Calculated properties

According to DFT (PBEsol), a (0001) film of Nb₂Ta₂Hf (about 10 Å thick, orientation given in the ordered crystal's axes, with titanium in place of the outermost tantalum) has a work function of 3.65 eV.
According to DFT (PBEsol), a (010) slab of CrCuBaTe₃ [P2₁/m] (film 10.5 angstroms in thickness) has a work function of 3.83 eV.
At the HSE12s level, the (100) surface of LaRh2Si2N [I4/mmm] (4.0 Å film) shows a work function of 4.17 eV.
According to DFT (PBEsol), the (100) surface of Pd4BiAs3 [Imm2] (9.7 Å film) has a work function of 4.72 eV.
At the DFT (PBEsol) level, the neutral S vacancy (V_{S}) in a sheet of RuS (36-atom host supercell) shows a work function of 4.92 eV.
According to DFT (PBEsol), a (110) film of AlNiPt₂Co₂ (approximately 8 Å thick, with B on the outermost Al sites) has a work function of 5.15 eV.
According to DFT-LDA, a (010) slab of IrMgP [P2₁/c] (film 7.7 angstroms in thickness) has a work function of 4.32 eV.
At the DFT (PBEsol) level, a (111) slab of In₂Rh [Fm3̄m] (film 10.9 angstroms in thickness) shows a work function of 4.14 eV.